Calculated properties

| Crystal | Space group | System | Theory | Remark | Result |
|---|---|---|---|---|---|
| *SiBrN(CH₃)₂ → *N(CH₃)₂ + *SiBr on the Si-terminated (10-12) facet of TaSi₂ | - | - | r²SCAN+rVV10//rev-vdW-DF2 | not checked against measurements | ΔrE for separately adsorbed species -0.27 eV |
| α-Al₂O₃ | - | Si substituting for Al next to an O vacancy, charge -2, spin 1/2, about C1 symmetry, nucleus: O with 3 Al at 1.78 to 1.85 Å, 2.37 Å from the atom with the most spin | r²SCAN on HSE06 geometries | - | N↑ − N↓ in the atom's Voronoi cell 0.081 electrons |
| Al(CH₃CH(CH₂)CH₃)2Cl → Al(CH₃CH(CH₂)CH₃)Cl + CH₃CH(CH₂)CH₃ (all species adsorbed, RhAl(110), Al/Rh termination) | - | - | harmonic transition-state theory on RPBE//rev-vdW-DF2 | an adsorbate has partly split | log10(kf/s⁻¹) at 200 °C 9.6; log10(kf/s⁻¹) at 300 °C 10.2; log10(kf/s⁻¹) at 400 °C 10.6 |
| SiBr₂Cl₂* on Si-terminated t-MoSi₂(112) | - | - | rev-vdW-DF2 | this method missed its lab check on binding energies | harmonic Gibbs free energy of adsorption at 10 Pa and 200 °C 0.81 eV; harmonic Gibbs free energy of adsorption at 10 Pa and 300 °C 1.07 eV; harmonic Gibbs free energy of adsorption at 10 Pa and 400 °C 1.32 eV |
| the reaction Ta(Cp)* → Ta(cyclo[CCHCHCHCH])* + H* on N-terminated ε-TaN(10-11) | - | - | harmonic transition-state theory on rev-vdW-DF2 | this method missed its lab check on barriers | log10(kf/s⁻¹) at 200 °C 7.0; log10(kf/s⁻¹) at 300 °C 8.0; log10(kf/s⁻¹) at 400 °C 8.7; base-10 logarithm of the per-site reverse rate constant in s⁻¹ at 300 °C and unit coverages 4.2 |
| (2×2)-O/Ru(0001) with 1/4 ML of O at hcp sites | - | reaction BuSH → SBu* + H* (by S-H scission, with the H going to the surface's O; BuSH = butanethiol), lateral cell area: 1.01 nm² | rev-vdW-DF2//r²SCAN+rVV10 | r2SCAN+rVV10 missed its lab check on barriers | activation barrier from the adsorbed state 0.51 eV; ETS relative to the separated reactants -1.16 eV |
| CH₃N* dissociation to CH₂N* + H* over Si-terminated HfSi(210) (lattice constants b < c < a) | - | - | r²SCAN+rVV10//rev-vdW-DF2 | not checked against measurements | ΔrE for separately adsorbed species 0.62 eV |
| amorphous In-Ga-Zn oxide (In:Ga:Zn = 1:1:4) | - | O atom (of a hydroxyl; neighbours Zn at 1.98 Å (which has 4 O), In at 2.06 Å (5 O); H at 0.985 Å; 0.99 Å from the defect) at interstitial H (charge +1; as a hydroxyl; nearest metals Zn at 2.3 Å, Ga at 2.5 Å, Zn at 2.5 Å, In at 2.6 Å and Zn at 2.9 Å) | r²SCAN with a full core hole | such values missed their lab check; a learned potential made the glass; includes a lasting rearrangement of the glass | O K-edge onset energy relative to that of the same atom in the defect-free cell 1.53 eV; O K-edge absorption centroid shift relative to the same atom without the defect 1.16 eV |
| 4H-SiC | - | F substituting for C next to a C vacancy, 4H polytype, charge +2, spin 1/2, on the quasi-cubic site of C and the quasi-cubic site of C, about C1 symmetry, nucleus: Si with 2 C at 2.01 to 2.04 Å and 3 Si at 2.35 to 2.65 Å, 2.65 Å from the atom with the most spin | PBEsol on HSE06 geometries | - | N↑ − N↓ in the atom's Voronoi cell 0.114 electrons |
| aqueous conversion of [Mn(C2H7NO)(H2O)4]²⁺ (octahedral, sextet, ligand bound by 1 alcohol OH and 1 amine N, protonated at coordinated alcohol O) to [Mn(C2H7NO)(H2O)5]²⁺ (octahedral, sextet, ligand bound by 1 amine N, protonated at alcohol O) | - | balanced by liquid water; ligand, in any protonation state: ethanolamine | ωB97M-V/SMD//B3LYP-D4 with no outer waters | not checked against measurements | standard Gibbs energy change (ΔG°, 25 °C) 16.6 kJ/mol |
| a-InGaZnO (In:Ga:Zn = 2:3:1) | - | Ga atom (bonded to 4 O; 2.98 Å from the defect) at interstitial H (charge -1; as H on metal; nearest metals In at 1.8 Å, Ga at 1.8 Å, Zn at 2.8 Å, Ga at 3.0 Å and In at 3.1 Å) | r²SCAN | such values missed their lab check; a learned potential made the glass; usually not the lowest form at this charge; the sign means little, as η is near 1 | C_Q (e²qQ/h) of ⁷¹Ga -19.9 MHz; asymmetry parameter η of the electric field gradient tensor 0.92 |
| HfZrO4 | Pc | vacancy of O next to a vacancy of Zr, polar orthorhombic phase, Hf and Zr in alternate (001) planes, charge -2, on the O site with 2 Zr at 2.04 to 2.16 Å and 1 Hf at 2.13 Å | r²SCAN | such values missed their lab check | initial-state ΔBE(O 1s) vs. defect-free crystal (single atom at r = 2.3 Å from defect center) -0.80 eV; initial-state ΔBE(O 1s) vs. defect-free crystal (single atom at r = 2.6 Å from defect center) -0.85 eV; O 1s BE shift vs. the defect-free crystal in the initial-state approximation (single atom 2.8 Å from the defect centre, 3rd highest in value of 3 environments at this distance) -1.08 eV; O 1s BE shift vs. defect-free bulk in the initial-state approximation (single atom 2.8 Å from the defect centre, 2nd highest in value of 3 environments at this distance) -1.01 eV; oxygen 1s initial-state core-level shift (CLS) in binding energy with respect to the pristine crystal, for the one atom with the highest value among 3 inequivalent types 2.8 Å from the center of the defect -0.13 eV; initial-state ΔBE(O 1s) vs. defect-free crystal (single atom at r = 3.0 Å from defect center) -0.09 eV |
| Cu(111) (clean surface) | - | (cyclopentadienyl)tris(dimethylamido)hafnium adsorbed on a full inhibitor layer of 2,2,6,6-tetramethyl-3,5-heptanedione (enol) (bound by Hthd → C11H19O2* + ½ H2; 1.3 per nm²), at a gas pressure of 10 Pa, in a 1.48 nm² simulation cell | transition-state theory on rev-vdW-DF2//r²SCAN+rVV10 | not checked against measurements; the inhibitors move aside, over an unknown barrier; with estimated vibrations | log₁₀ of the equilibrium fractional surface coverage of the undissociated molecule at 250 °C, reactions excluded -8.6 |
| Σ9 (110) twist grain boundary in fcc Ir | - | - | RPBE | not checked against measurements; the cut leaves faces that lie above the crystal's plain ones | W_sep (work of separation) 3.66 J m⁻² |
| porous carbon-doped oxide (SiCOH) with a methyl-to-silicon ratio of 2:3 (Si₂₇C₁₈O₄₅H₅₄ supercell) | - | one Ar atom, at the minimum-energy site of one simulation cell, centre 2.95 Å from the closest atom of the guest-free glass, closest contact Ar···H = 2.99 Å | r²SCAN+rVV10 | not checked against measurements; the glass is a bond-switching model | incorporation energy E_inc (free-gas reference, negative means bound) -0.18 eV; zero-point energy (ZPE) contribution to the energy of solution 0.01 eV |
| N_O defect in a-In-Ga-O (In/Ga = 2/1) | - | in place of an O atom that was bonded to two Ga (1.87, 1.89 Å) and two In (2.41, 2.47 Å) | DD-PBE0 | a learned potential made the glass; not checked against measurements, and a related check on crystals missed; a single hole may be bound too weakly; one site in one model; a lower form of another sort isn't counted | defect correlation energy U_eff -0.47 eV |